- Sr8Ag2Zn in Cm: r2SCAN magnetic moment per atom 0.03 μ_B/atom
- BaHg2F8 in C2, no. 5: r2SCAN magnetic moment per atom 0.00 μ_B/atom